DFT results

HfMnAuRh (F-43m); PET-OMat-S (machine-learned potential); E_form -0.40 eV atom⁻¹
Ti3MoW2Ge2Si (Amm2); r²SCAN; E_form -0.46 eV atom⁻¹
MgSc3Ru2 (P4/mmm); OFR2; E_form -0.45 eV atom⁻¹
BaPb3Sb2O (I4mm); HSE06; E_form -0.61 eV atom⁻¹